RPBE gives Zn on Pt's site next to a vacancy of Pt in Pt (Fm-3m) (in the lowest form on its migration path) (remark: a rival form or path lies close; the same calculation in PBEsol missed its lab check) a relaxation volume of -8.6 Å3.